Computed values

With r2SCAN, we obtain for AgGeTaO₅ in #15 an electron effective mass of 0.56 electron masses.
Calculations on BeZn₂STe₂ in #186 with SCAN yield an electron effective mass of 0.18 electron masses.
Calculations on Ag₂SiS₃ in #15 with r2SCAN yield an electron effective mass of 0.22 electron masses.
Calculations on LiGaSi in P63/mmc with rSCAN yield an electron effective mass of 0.12 electron masses.
With r2SCAN, we obtain for RbScO₂ in #122 an electron effective mass of 0.46 electron masses.
With HSE06, we obtain for SnHgSe₂ in #186 an electron effective mass of 0.38 electron masses.
Calculations on Ag₂HgGeS₂Se₂ in #42 with mBJ yield an electron effective mass of 0.15 electron masses.
Calculations on Li₄AgAu₃Te₄ in #12 with PBEsol yield an electron effective mass of 0.22 electron masses.